Q: What does r2SCAN+rVV10 give for the point defect Pb_Bi in tetragonal Bi2 Mg1 O6 in P42/mnm (25% Pb)?
A: The calculated gap between filled and empty levels is 0.000 eV.

Task: estimate the r2SCAN+D3(BJ)-ATM result for In8PAs6Sb in Fmm2.
Answer: calculated gap between filled and empty levels 0.172 eV